{"formula": "cubic Ca6BiSiN2", "sg": "Fm-3m", "case": "neutral point defect V_Ca, pure-element reservoirs, 40-atom supercell", "xc": "DFT (LDA)", "energy of formation [eV]": 4.15}
{"formula": "IrCu5Al6", "sg": "Pmmm", "case": "neutral Cu vacancy (next to 8 Al), 24-atom cell, from the pure elements", "xc": "PET-MAD-S 1.6 (machine-learned potential)", "energy of formation [eV]": 0.03}
{"formula": "orthorhombic SnSiO4", "sg": "Cmmm", "case": "neutral point defect Si_Sn, biaxially strained by -1.5% in the (010) plane (tetragonal {110}), cell of 24 atoms, relative to the elemental phases", "xc": "DFT-PBE", "remark": "doubtful: it includes the strain energy of another functional's geometry", "energy of formation [eV]": -3.31}
{"formula": "WMoSi4", "sg": "Cmme", "case": "neutral Si vacancy (next to 1 Mo, 5 Si and 4 W), 36-atom cell, from the pure elements", "xc": "PET-OMat-S (machine-learned potential)", "energy of formation [eV]": 2.17}
{"formula": "monoclinic GaB4P5", "sg": "Cm", "case": "neutral point defect V_P (site 1 of 5), pure-element reservoirs, 30-atom supercell", "xc": "PBE+D3(BJ)", "remark": "doubtful: it includes the strain energy of another functional's geometry", "energy of formation [eV]": 5.49}
{"formula": "2H-SnS2", "sg": "P-3m1", "case": "neutral point defect S_i, (0001) biaxial strain ε = +1%, 27-atom cell, Sn-rich limit", "xc": "r2SCAN+D3(BJ)", "remark": "doubtful: it includes the strain energy of another functional's geometry", "energy of formation [eV]": 2.54}
{"formula": "tetragonal IrCoAl2", "sg": "P4/mmm", "case": "neutral point defect Ir_Al, pure-element reservoirs, 32-atom supercell", "xc": "DFT-PBEsol", "energy of formation [eV]": 2.84}
{"formula": "orthorhombic Hf3ZrO8", "sg": "Pmm2", "case": "neutral point defect V_Hf (site 1 of 2), pure-element reservoirs, 24-atom supercell", "xc": "DFT-PBEsol", "remark": "doubtful", "energy of formation [eV]": 16.60}
{"formula": "rhombohedral Ru4Ge3Si", "sg": "R3", "case": "neutral point defect Ru_Si, pure-element reservoirs, 32-atom supercell", "xc": "SCAN", "remark": "doubtful: it includes the strain energy of another functional's geometry", "energy of formation [eV]": 3.00}
{"formula": "trigonal GeSi3C3Sn", "sg": "P3m1", "case": "neutral point defect Sn_i, pure-element reservoirs, 32-atom supercell", "xc": "PET-OMat-S (machine-learned potential)", "energy of formation [eV]": 4.05}
{"formula": "vacancy-ordered double perovskite Cs2SnCl6", "case": "neutral point defect H_i, pure-element reservoirs, 36-atom supercell", "xc": "DFT-PBE", "energy of formation [eV]": 1.05}
{"formula": "trigonal In2GaAs2Sb", "sg": "P3m1", "case": "neutral point defect V_In (site 4 of 4), pure-element reservoirs, 36-atom supercell", "xc": "PBE+D3", "remark": "doubtful: it includes the strain energy of another functional's geometry", "energy of formation [eV]": 0.96}
{"formula": "monoclinic Ta2WC3", "sg": "P21/m", "case": "neutral point defect W_Ta (site 2 of 2), pure-element reservoirs, 24-atom supercell", "xc": "MACE-MPA-0 (machine-learned potential)", "energy of formation [eV]": 1.68}
{"formula": "monoclinic Pt4SiGe3", "sg": "Pm", "case": "neutral point defect V_Pt (site 1 of 4), pure-element reservoirs, 32-atom supercell", "xc": "DFT-PBEsol", "energy of formation [eV]": 1.21}
{"formula": "O3-NaRhO2", "sg": "R-3m", "case": "neutral point defect V_O, (0001) biaxial strain ε = -3%, 28-atom cell, relative to the pure elements", "xc": "DFT-PBEsol", "remark": "doubtful", "energy of formation [eV]": 2.85}
{"formula": "hexagonal Si2CGe", "sg": "P63mc", "case": "neutral point defect V_Si (4-fold site), pure-element reservoirs, 32-atom supercell", "xc": "PET-OMAD-S (machine-learned potential)", "energy of formation [eV]": 0.02}